Na<sub>2</sub>Mn<sub>2</sub>TeO<sub>6</sub> (C2/m) by PBE+U => total magnetic moment per atom 0.00 Bohr magnetons per atom
rock-salt CaS (Fm-3m) by hybrid DFT (HSE06) => computed band gap 3.35 eV; vs lab value: band gap = 4.4 eV (indirect)